Calculated properties

Mg_Hf in polar orthorhombic hafnia in Pca21, #29 (net magnetization 1 μB (q = +1), 0 μB (q = 0), metastable geometry for q = 0) was studied in r2SCAN (remark: the same atoms are lower as another defect), where its total mass-weighted distortion ΔQ (+1/0) equals 2.47 amu^½ Å and its maximum atomic displacement between charge states +1 and 0 equals 0.14 Å.

Within r2SCAN, H_i in tetragonal zirconium silicate (ZrSiO4) in I41/amd, #141 (net magnetization 1 μB (q = 0), 0 μB (q = -1), metastable geometry for q = 0) (remark: one charge is never the lowest (negative U)) is found to have a total mass-weighted distortion ΔQ (0/-1) of 2.61 amu^½ Å and a maximum atomic displacement between charge states 0 and -1 of 0.66 Å.

Cd_C in diamond (carbon) (N↑ − N↓ equivalent to 3 μB at q = +1 and 2 μB at q = 0) was studied in DD-r2SCAN, where its total mass-weighted distortion ΔQ (+1/0) equals 0.56 amu^½ Å and its maximum atomic displacement between charge states +1 and 0 equals 0.04 Å.

Sr_Zr in monoclinic zirconium dioxide in P21/c, #14 (N↑ − N↓ equivalent to 1 μB at q = +1 and 0 μB at q = 0) was studied in DD-r2SCAN (remark: the same atoms are lower as another defect), where its total mass-weighted distortion ΔQ (+1/0) equals 3.11 amu^½ Å and its maximum atomic displacement between charge states +1 and 0 equals 0.28 Å.

P_Si–B_Si in low quartz (silica) (net magnetization 0 μB (q = 0), 1 μB (q = -1), metastable geometry for q = 0) was studied in HSE06 (remark: one charge is never the lowest (negative U)), where its total mass-weighted distortion ΔQ (0/-1) equals 4.49 amu^½ Å and its maximum atomic displacement between charge states 0 and -1 equals 0.56 Å.

V_Sn in rutile tin dioxide in P42/mnm, #136 (net magnetization 0 μB (q = 0), 1 μB (q = -1), metastable geometry for q = 0) was studied in r2SCAN (remark: the same atoms are lower as another defect), where its total mass-weighted distortion ΔQ (0/-1) equals 6.24 amu^½ Å and its maximum atomic displacement between charge states 0 and -1 equals 0.99 Å.

Within r2SCAN, V_O in alpha-beryllium oxide (N↑ − N↓ equivalent to 0 μB at q = -2 and 1 μB at q = -3) (remark: one charge is never the lowest (negative U)) is found to have a total mass-weighted distortion ΔQ (-2/-3) of 2.57 amu^½ Å and a maximum atomic displacement between charge states -2 and -3 of 0.63 Å.

A vacancy of Sb in zinc-blende GaSb in F-43m (net spin 0 μB at charge +1 and 1 μB at charge 0) was studied in r2SCAN (remark: one charge is never the lowest (negative U)), where its total mass-weighted distortion ΔQ (+1/0) equals 6.79 amu^½ Å and its maximum atomic displacement between charge states +1 and 0 equals 0.72 Å.

C on O's site in MgO in Fm-3m (net spin 2 μB at charge 0 and 1 μB at charge -1) was studied in r2SCAN, where its total mass-weighted distortion ΔQ (0/-1) equals 1.37 amu^½ Å and its maximum atomic displacement between charge states 0 and -1 equals 0.10 Å.

V_Si–Sc_Si in 4H-silicon carbide (Si(k) and Si(k) sites, total magnetization 1 μ_B (q = 0) and 2 μ_B (q = -1)) was studied in HISS (remark: the same atoms are lower as another defect; the spin is unsure; may be a broken-symmetry spin state), where its total mass-weighted distortion ΔQ (0/-1) equals 1.03 amu^½ Å and its maximum atomic displacement between charge states 0 and -1 equals 0.18 Å.

Within r2SCAN, Sr_Ga in monoclinic gallium(III) oxide (at the Ga site with 6 O neighbors (average distance 2.00 Å), spin moment 2 μB in the +1 charge state and 1 μB in the 0 charge state, with the 0 charge state in a metastable structure) (remark: the same atoms are lower as another defect; one charge would lose its carrier to a band) is found to have a total mass-weighted distortion ΔQ (+1/0) of 2.11 amu^½ Å and a maximum atomic displacement between charge states +1 and 0 of 0.17 Å.

Within r2SCAN, V_Si–Sb_Si in zinc blende Si0.5Ge0.5 (chemically ordered alloy, total spin moment of 0 μ_B in the +1 charge state and 1 μ_B in the 0 charge state) (remark: the same atoms are lower as another defect; the spin is unsure) is found to have a total mass-weighted distortion ΔQ (+1/0) of 1.89 amu^½ Å and a maximum atomic displacement between charge states +1 and 0 of 0.09 Å.

Within DD-r2SCAN, Te_Si–As_Si in diamond cubic silicon (N↑ − N↓ equivalent to 1 μB at q = +2 and 0 μB at q = +1) (remark: it has rearranged away from the named sites; the pair isn't bound at some charges) is found to have a total mass-weighted distortion ΔQ (+2/+1) of 5.86 amu^½ Å and a maximum atomic displacement between charge states +2 and +1 of 0.61 Å.

Within DD-r2SCAN, Cu on Si's site in Si2N2O in Cmc21 (net spin 4 μB at charge +1 and 3 μB at charge 0) is found to have a total mass-weighted distortion ΔQ (+1/0) of 1.40 amu^½ Å and a maximum atomic displacement between charge states +1 and 0 of 0.16 Å.

Within HSE06, Cu on Al's site in rhombohedral LaAlO3 in R-3c (net spin 1 μB at charge -1 and 0 μB at charge -2) is found to have a total mass-weighted distortion ΔQ (-1/-2) of 3.44 amu^½ Å and a maximum atomic displacement between charge states -1 and -2 of 0.15 Å.

Ni_La in hexagonal lanthana in P-3m1, #164 (N↑ − N↓ equivalent to 6 μB at q = +3 and 5 μB at q = +2) was studied in DD-r2SCAN (remark: the same atoms are lower as another defect; the spin is unsure), where its total mass-weighted distortion ΔQ (+3/+2) equals 3.40 amu^½ Å and its maximum atomic displacement between charge states +3 and +2 equals 0.16 Å.

Within HISS, Cu_Ti in rutile titanium dioxide in P42/mnm, #136 (net magnetization 5 μB (q = +2), 4 μB (q = +1), metastable geometry for q = +1) (remark: the same atoms are lower as another defect; depends on the cell's size) is found to have a total mass-weighted distortion ΔQ (+2/+1) of 2.94 amu^½ Å and a maximum atomic displacement between charge states +2 and +1 of 0.22 Å.

Within DD-r2SCAN, V_Ga–Al_Ga in wurtzite gallium nitride (N↑ − N↓ equivalent to 2 μB at q = -1 and 1 μB at q = -2) is found to have a total mass-weighted distortion ΔQ (-1/-2) of 1.63 amu^½ Å and a maximum atomic displacement between charge states -1 and -2 of 0.10 Å.

O_As in zinc blende aluminum arsenide in F-43m, #216 (N↑ − N↓ equivalent to 0 μB at q = +1 and 1 μB at q = 0) was studied in r2SCAN, where its total mass-weighted distortion ΔQ (+1/0) equals 2.84 amu^½ Å and its maximum atomic displacement between charge states +1 and 0 equals 0.49 Å.

an O vacancy near the interface of Hf0.5Zr0.5O2/SiO2 on the (001) surface of Si (2.7 Å into the amorphous Hf0.5Zr0.5O2 from interface 2, the first interface of SiO2 with Hf0.5Zr0.5O2, at a site bonded to 1 Hf + 2 Zr) was studied in HSE06 (remark: one site in one model; a metastable level; this method missed its lab check), where its mass-weighted distortion ΔQ (+1/0) equals 3.9 amu^½ Å.

Ta on Ga's site in zinc-blende GaP in F-43m (net spin 2 μB at charge 0 and 1 μB at charge -1) was studied in r2SCAN (remark: the spin is unsure), where its total mass-weighted distortion ΔQ (0/-1) equals 0.91 amu^½ Å and its maximum atomic displacement between charge states 0 and -1 equals 0.05 Å.

oxygen interstitial close to the amorphous HfO2/amorphous In2O3 interface (layer: amorphous In2O3, distance from interface 1: 1.4 Å, bonded atoms: 2 In + 1 O (charge +2), 4 In (charge -2)) was studied in HSE06 (remark: one site in one model; a metastable level; the glass itself may hold the carrier; includes a wider rearrangement of the stack; the defect moves or rebonds away from this site; not converged with the cell's size; its depth differs with its charge; this method missed its lab check; includes rebonding), where its mass-weighted distortion ΔQ (+2/+1) equals 22.8 amu^½ Å.

V_As–Zn_Ga in ZB gallium arsenide (net magnetization 0 μB (q = 0), 1 μB (q = -1), metastable geometry for q = 0) was studied in HISS (remark: one charge is never the lowest (negative U)), where its total mass-weighted distortion ΔQ (0/-1) equals 5.01 amu^½ Å and its maximum atomic displacement between charge states 0 and -1 equals 0.55 Å.

Cr_B in c-boron nitride (N↑ − N↓ equivalent to 3 μB at q = 0 and 4 μB at q = -1) was studied in HISS, where its total mass-weighted distortion ΔQ (0/-1) equals 0.96 amu^½ Å and its maximum atomic displacement between charge states 0 and -1 equals 0.10 Å.

N_O–Li_Zn in monoclinic IGZO (InGaZnO4) in P2/m, #10 (cations ordered, O site, first shell of 2 Ga + 2 Zn with mean distance 2.03 Å, m_tot = 2 μB at q = +2 and 1 μB at q = +1, metastable (not lowest-energy) state at q = +1) was studied in HSE06 (remark: one charge is never the lowest (negative U)), where its total mass-weighted distortion ΔQ (+2/+1) equals 4.82 amu^½ Å and its maximum atomic displacement between charge states +2 and +1 equals 0.51 Å.

Ru_Cd in cubic cadmium telluride (N↑ − N↓ equivalent to 0 μB at q = +2 and 1 μB at q = +1) was studied in r2SCAN, where its total mass-weighted distortion ΔQ (+2/+1) equals 4.98 amu^½ Å and its maximum atomic displacement between charge states +2 and +1 equals 0.18 Å.

Within HSE06, an As vacancy near the interface of Al2O3 on In-terminated InAs(001) (8.2 Å into the InAs from interface 2, the lower cation-terminated (001) face of InAs against Al2O3, at a site bonded to 4 In) (remark: one site in one model; one charge is only metastable; this method missed its lab check; includes rebonding) is found to have a mass-weighted distortion ΔQ (+3/+1) of 19.3 amu^½ Å.

Within DD-r2SCAN, Pt_i in alpha-aluminum oxide (net magnetization 1 μB (q = -1), 0 μB (q = -2), metastable geometry for q = -1) (remark: one charge is never the lowest (negative U)) is found to have a total mass-weighted distortion ΔQ (-1/-2) of 5.82 amu^½ Å and a maximum atomic displacement between charge states -1 and -2 of 0.76 Å.

Within r2SCAN, Ir on Ti's site in tetragonal SrTiO3 in I4/mcm (net spin 3 μB at charge +2 and 2 μB at charge +1) (remark: depends on the cell's size; may include a distortion of the host itself) is found to have a total mass-weighted distortion ΔQ (+2/+1) of 1.59 amu^½ Å and a maximum atomic displacement between charge states +2 and +1 of 0.07 Å.

Within DD-r2SCAN, N on O's site in rutile GeO2 in P42/mnm (net spin 0 μB at charge +3 and 1 μB at charge +2) (remark: it has rearranged away from the named sites; one charge is never the lowest (negative U); the same atoms are lower as another defect) is found to have a total mass-weighted distortion ΔQ (+3/+2) of 5.25 amu^½ Å and a maximum atomic displacement between charge states +3 and +2 of 0.67 Å.

Within HSE06, oxygen vacancy (V_O) in the vicinity of the Al2O3/Si(001) interface (bottom Si(001)/a-Al2O3 interface #2, 5.3 Å into the a-Al2O3, site bonded to 3 Al) (remark: one site in one model; includes a wider rearrangement of the stack; not converged with the cell's size; a lower structure may be missing; this method missed its lab check; includes rebonding) is found to have a mass-weighted distortion ΔQ (+2/0) of 15.2 amu^½ Å.

S_O in ordered Hf0.5Zr0.5O2 in Pc, #7 (O site, CN = 2 Hf + 1 Zr, ⟨d⟩ = 2.11 Å, M = 0 μB (q = +2) and 1 μB (q = +1), metastable geometry for q = +1) was studied in DD-r2SCAN (remark: one charge is never the lowest (negative U)), where its total mass-weighted distortion ΔQ (+2/+1) equals 6.02 amu^½ Å and its maximum atomic displacement between charge states +2 and +1 equals 0.72 Å.